DFT results

Q: What does DFT-r2SCAN give for a substitutional copper impurity at the tantalum site in TaSi$_{2}$ in P6$_{2}$22?
A: The QTAIM atomic charge q(Cu) is -0.01 e, the magnetic moment on the Cu atom is 0.0 μ_B, the trace of the relaxation volume tensor is -1.0 Å3, the minimum Cu-Si distance is 2.42 angstrom and the minimum Cu-Ta distance is 2.94 angstrom.

Q: What does r²SCAN+rVV10 give for CHF$_{3}$ adsorbate on a clean TiO$_{2}$(101) substrate (anatase phase) (molecular adsorption, coverage 0.86 nm⁻²)?
A: The shortest bond from adsorbate F to surface Ti is 2.37 angstrom, the largest change in C-F bond length on adsorption is 0.050 angstrom and the largest change in C-H bond length on adsorption is -0.003 angstrom.

Task: estimate the r²SCAN + Boltzmann transport with a constant mean free path result for LaNiP in P6$_{3}$/mmc (geometry optimized at the r²SCAN level) (remark: this method missed its lab check; the bands' parts of the mean Hall coefficient nearly cancel, so unequal scattering could change even its sign; so anisotropic that a polycrystal's value can lie far from the mean).
Answer: ordinary R$_{H}$ at 295 K (H ∥ a, low-field limit, negative if electron-like) 0.672 ×10⁻¹⁰ m³/C, R$_{H}$ (ordinary, B → 0, B ∥ c, T = 295 K, negative if electron-like) 0.014 ×10⁻¹⁰ m³/C and directionally averaged low-field Hall coefficient R$_{0}$ at T = 295 K 0.453 ×10⁻¹⁰ m³/C

Q: What does HSE06-D3//r²SCAN+rVV10 give for O3 adsorbed on bare MgO(100) (coverage 0.71 per nm², intact) (remark: the gap nearly closes, so it's sensitive to the cell and method)?
A: The E$_{ad}$ (negative values indicate attraction to the surface) is -0.42 eV.

Task: estimate the DFT (LDA) result for ZrO$_{2}$:Ce (Pca2₁, Ce on 12.5% of cation sites) (single-domain (111) epitaxial film at +2% in-plane biaxial strain, single Zr$_{28}$Ce$_{4}$O$_{64}$ SQS, 1 ∥ long axis, 3 ∥ polarization defined relative to the fluorite phase) (remark: not checked against measurements).
Answer: piezoelectric constant e$_{33}$ -1.49 C m⁻², piezoelectric constant e$_{31}$ -1.31 C m⁻², piezoelectric constant e$_{32}$ -1.53 C m⁻², piezoelectric constant e$_{15}$ -0.15 C m⁻² and piezoelectric constant e$_{24}$ 0.82 C m⁻²

Task: estimate the B2GP-PLYP-D3(BJ)//ωB97X-D3(BJ) result for the gas-phase dissociative ionization e⁻ + n-C4H10 → nPr⁺ (rearranged) + CH3 + 2 e⁻ (parent molecule: butane) (remark: this method's mean absolute error is over its lab check's limit).
Answer: thermodynamic threshold energy at 0 K 10.84 eV

Task: estimate the ωB97M-V//ωB97X-D3(BJ) result for the gas-phase dissociation WF5(SMe)⁺ → WF5 + SMe⁺ (remark: not checked against measurements).
Answer: 0 K dissociation energy 1.96 eV

Q: What does scalar-relativistic r²SCAN give for an isolated C⁰–Ga⁰ atom pair (zero of energy at infinitely separated atoms, lowest electronic state obtained) (remark: not checked against measurements)?
A: The interatomic potential at 0.125 Å is 8949.0 eV, the interatomic potential at 0.15 Å is 6460.7 eV, the interatomic potential at 0.2 Å is 3660.7 eV, the interatomic potential at 0.25 Å is 2270.6 eV, the interatomic potential at 0.3 Å is 1517.3 eV and the interatomic potential at 0.35 Å is 1067.4 eV.

Task: estimate the DFT-r2SCAN result for oxygen interstitial (O_i) in a-In-Ga-Zn-O with In:Ga:Zn = 4:2:3 (at a site where it rests at charge 0 as a peroxide ion, with O bonded to In at 2.12 Å, In at 2.20 Å, In at 2.55 Å, and O bonded to Zn at 1.94 Å, In at 2.18 Å, Ga at 2.23 Å, Fermi level at the conduction band minimum, against ½O2) (remark: a learned potential made the glass; not checked against measurements, and a related check on crystals missed; a single hole may be bound too weakly; one site in one model; includes a lasting rearrangement of the glass).
Answer: E$_{f}$ (q = -1) 0.31 eV

Q: What does B3LYP-D4/C-PCM give for the first transition state (TS1) in the aqueous reaction of H2O with Si(OH)$_{3}$-OSi(OH)$_{3}$ (SiO$_{2}$ model cluster, Si-O bond cleavage) (1 further explicit water, in pure water, associative path; at this point: Si-O forms)?
A: The length of the Si–O bond to the leaving group is 1.643 angstrom, the absolute value of the imaginary frequency is 137 cm⁻¹, the Si···O distance for the bond being formed is 2.290 angstrom and the angle θ between the incipient bond and the bond to the leaving group (LG) is 79 deg.

Q: What does transition-state theory on ωB97M-V//r²SCAN+rVV10 give for the reaction O-TaCl4* + BH3 → O-TaHCl3* + BH2Cl (ligand swap with a co-reactant; following O-H* + TaCl5 → O-TaCl4* + HCl; the grafted Ta is bonded to one O and one OH of the surface) on α-cristobalite SiO2(101) with 4.9 single silanols per nm² (1.63 nm² cell) (remark: not checked against measurements; the products lie above the transition state; the saddle may be that of another motion)?
A: The log10 k$_{ads}$→TS (k in s⁻¹) at 300 °C is 6.9 and the log10 k$_{ads}$→TS (k in s⁻¹) at 400 °C is 8.2.

Task: estimate the r²SCAN+rVV10 result for the band of the bend of NH bonded to two Si (the 2nd highest in wavenumber of 3 such; 3 modes per cell) on amorphous Si3N4 with 4.3 NH2 and 4.3 NH per nm² (1.2 nm² cell) (remark: not checked against measurements; one small patch, and a learned potential made the glass).
Answer: I$_{IR}$ per cell (E ⊥ surface) 26 km/mol

Task: estimate the DFT-r2SCAN result for substitutional Al (on Si) at the (113) twin interface in Strukturbericht C54 TiSi$_{2}$ (solute loading 1.4 atoms nm⁻², a the shortest axis, c the longest) (remark: not checked against measurements).
Answer: ΔE$_{seg}$, most stable site, referenced to the like site in bulk TiSi$_{2}$ (negative for binding) -0.69 eV

Task: estimate the CCSD(T)//ωB97X-D3(BJ) result for gaseous acac (name: the neutral radical of the acetylacetonato ligand) (remark: not checked against measurements).
Answer: ionisation energy (vertical) 9.90 eV, adiabatic ionization energy (AIE) including structural rearrangement of the cation 8.37 eV, vertical electron affinity 2.48 eV and negative-ion vertical detachment energy 2.98 eV

Q: What does DFT-r2SCAN give for an O atom (neighbours In at 2.16 Å (which has 6 O), In at 2.19 Å (6 O), In at 2.20 Å (4 O), In at 2.24 Å (6 O); 3.47 Å from the defect) at interstitial H (charge -1; as H on metal; nearest metals Zn at 1.8 Å, In at 1.8 Å, In at 2.6 Å, In at 3.2 Å and Ga at 3.3 Å) in non-crystalline InGaZnO$_{4}$ (remark: not checked against measurements; a learned potential made the glass; usually not the lowest form at this charge; includes a lasting rearrangement of the glass; without the cell's charged background, about 0.2 eV higher per unit of positive charge; with the core hole its sign may differ)?
A: The O 1s BE shift (initial state only) vs. mean O BE of the defect-free film is -0.24 eV and the O 1s binding energy shift in the initial-state approximation, relative to the same atom without the defect is -0.53 eV.

Task: estimate the ωB97M-V//ωB97X-D3(BJ) result for the gas-phase dissociative electron attachment e⁻ + GaCl2(dmp) → GaCl(dmp) + Cl⁻ (dmp: 3-dimethylaminopropyl) (remark: not checked against measurements).
Answer: thermodynamic threshold energy at 0 K 1.11 eV

Task: estimate the DFT-PBEsol result for RP-phase Sr$_{2}$ZrO$_{4}$ (pseudomorphic (001) layer, equibiaxial strain 0%, crystal symmetry P42/ncm) (remark: not checked against measurements).
Answer: theoretical band gap 3.31 eV

Task: estimate the r²SCAN-D4/SMD//B3LYP-D4 with no outer waters result for the aqueous conversion of [CaF(OH)(H2O)6] (distorted square antiprismatic, singlet) to [CaF(OH)(H2O)5] (capped trigonal prismatic, singlet) (balanced by liquid water) (remark: not checked against measurements).
Answer: standard Gibbs energy change at 25 °C -0.3 kJ/mol

Q: What does transition-state theory on rev-vdW-DF2//r²SCAN+rVV10 give for the reaction Mo(NMe2)4 → C8H23MoN4* + H* (by C-H scission; Mo(NMe2)4 = tetrakis(dimethylamido)molybdenum) at a full inhibitor layer of acetylacetone (enol) (bound by Hacac → C5H7O2* + ½ H2; 2.7 per nm²) on bare W(110) surface (10 Pa gas pressure, 1.48 nm² cell) (remark: not checked against measurements; a product has no bond to the surface, and might desorb; with estimated vibrations)?
A: The log10(k_−1/s⁻¹) for the reverse step at 250 °C is 0.5.

Q: What does PBEsol on rescaled r²SCAN geometries (VASP) give for Sb substituting for P at the (111) coherent twin boundary in InP in F-43m (twinned by rotation, not reflection, net charge 0) (remark: not checked against measurements)?
A: The segregation energy at the site closest to the fault plane (negative = bound) is -0.003 eV.

Task: estimate the PBEsol ΔSCF on r²SCAN+rVV10 geometries result for a surface Hf atom (bonded to 6 O and H; 1.6 Å below the adsorbate-free surface's top heavy atom) beside reacted SiH3Cl (split into SiH3 (on Hf and O) and Cl (on Hf)) on hydroxyl-covered monoclinic HfO$_{2}$(-111) with OH densities of 2.3 nm⁻² (terminal) and 2.3 nm⁻² (bridging) (0.76 nm⁻² coverage) (remark: its lab check passed, but had no case like this; other products may be lower; less sure for a transition metal in a compound).
Answer: binding energy offset of the hafnium 4f7/2 photoemission peak from the substrate's own peak 0.16 eV

Task: estimate the CCSD(T)//ωB97X-D3(BJ) result for the gas-phase electron-impact dissociative ionization e + HfHCl$_{2}$ → HfHCl⁺ + Cl + 2e (remark: not checked against measurements).
Answer: thermodynamic threshold energy at 0 K 12.58 eV

Task: estimate the ωB97M-V//ωB97X-D3(BJ) result for gas-phase elimination of an atomic iodine anion from MnI(CO)₂⁻ to leave Mn(CO)₂ (remark: not checked against measurements; spin-contaminated).
Answer: 0 K dissociation energy 2.00 eV

Q: What does HSE06 (partly with r²SCAN force constants) + T-matrix and Boltzmann transport give for H on O's site in alpha-Al2O3 in R-3c (charge +1, no free-carrier scattering, 1e20 defects/cm³, averaged over directions) (remark: the same calculation in r2SCAN missed its lab check on dopants that give free carriers; the defect's scattering is probably a little low)?
A: The relative lowering of the 300 K lattice thermal conductivity is 8.5 % and the 300 K thermal resistivity rise due to defects is 2.5 m K/kW.

Q: What does r²SCAN+rVV10 give for the reaction Ru(tmm)(CO)3 → Ru(tmm)(CO)2* + CO (Ru(tmm)(CO)3 = tricarbonyl(trimethylenemethane)ruthenium) at a full inhibitor layer of trimethoxy(propyl)silane (bound by Si(nPr)(OMe)3 + H* → SiC5H13O2* + CH4O; 1.8 per nm²), less one molecule per cell, on TiN(111), with a full layer of O in the places of the next N, and H on one O in three (1.62 nm² cell) (remark: not checked against measurements; other bonds change too)?
A: The reaction energy to the adsorbed products, relative to the separated reactants is 0.24 eV and the overall reaction energy, separated reactants to separated products is 0.50 eV.

Q: What does DFT-r2SCAN give for an O atom (neighbours Ga at 1.87 Å (which has 4 O), In at 2.15 Å (6 O), In at 2.19 Å (5 O), In at 2.62 Å (5 O); 2.85 Å from the defect) at interstitial H (charge -1; as H on metal; nearest metals In at 1.7 Å, Ga at 2.6 Å, Zn at 2.7 Å, Ga at 2.8 Å and Zn at 3.1 Å) in amorphous mixed oxide of indium, gallium and zinc in the atomic proportions 2:1:3 (remark: not checked against measurements; a learned potential made the glass; usually not the lowest form at this charge; includes a lasting rearrangement of the glass; without the cell's charged background, about 0.2 eV higher per unit of positive charge; with the core hole its sign may differ)?
A: The O 1s BE shift (initial state only) vs. mean O BE of the defect-free film is 0.37 eV and the O 1s binding energy shift in the initial-state approximation, relative to the same atom without the defect is 0.32 eV.

Q: What does rev-vdW-DF2 give for H transfer from adsorbed NH$_{3}$ to the surface, leaving adsorbed NH$_{2}$, on Ir(111) already bearing 1.2 MeCp ligands per square nanometer (simulation cell of 1.61 nm² in the surface plane) (remark: not checked against measurements)?
A: The reaction energy for separately adsorbed reactants and products is 0.34 eV.

Task: estimate the DFT (LDA) result for TiO$_{2}$:Nd (rutile, 2 Nd_Ti + 1 V_O in 8 f.u.) (lowest-energy config. found, stress = 0, SG P1, ideal rutile axes, a ≤ b) (remark: the same calculation in PBEsol on the r2SCAN+rVV10 structure missed its lab check; the rutile cell is partly reconstructed).
Answer: ε$_{∞}$,aa 5.02, optical dielectric constant along the b axis 5.11 and optical dielectric constant along the c axis 5.57

Task: estimate the LAK + Landauer transport result for Cu at the Σ9 (221)[1-10] symmetric tilt grain boundary in fcc Al (interstitial, 1.04 solute atoms per nm²) (remark: the same calculation in r2SCAN missed its lab check on pure metals' clean boundaries; may not be converged).
Answer: excess specific resistance relative to the clean boundary 0.016 fΩ m², AR 0.410 fΩ m², electron reflection coefficient R (mean) 35.7 % and areal Landauer conductance 0.8699 ×10¹⁵ S/m²

Q: What does binary-encounter-Bethe (BEB) theory on Hartree-Fock orbitals with an ωB97M-V threshold give for gaseous SnFI (name: fluoroiodotin) (remark: not checked against measurements)?
A: The total cross section for ionization by electron impact at 10 eV is 0.0946 Å², the total cross section for ionization by electron impact at 12 eV is 1.13 Å², the total cross section for ionization by electron impact at 15 eV is 2.81 Å², the total cross section for ionization by electron impact at 20 eV is 5.19 Å², the total cross section for ionization by electron impact at 30 eV is 7.99 Å² and the total cross section for ionization by electron impact at 50 eV is 9.68 Å².

Q: What does PBE0-D3(BJ)//ωB97X-D3(BJ) give for gaseous SiBrI3 (name: bromotriiodosilane)?
A: The ionisation energy (vertical) is 9.11 eV.

Q: What does r²SCAN+rVV10 give for a substitutional selenium impurity at the nitrogen site in h-BN?
A: The minimum Se–B interatomic distance in charge state +1 is 1.92 angstrom, the Se dopant offset from the lattice site at q = +1 is 1.00 angstrom, the minimum Se–B interatomic distance in charge state 0 is 1.95 angstrom, the Se dopant offset from the lattice site at q = 0 is 1.16 angstrom, the minimum Se–B interatomic distance in charge state -1 is 2.02 angstrom and the Se dopant offset from the lattice site at q = -1 is 1.30 angstrom.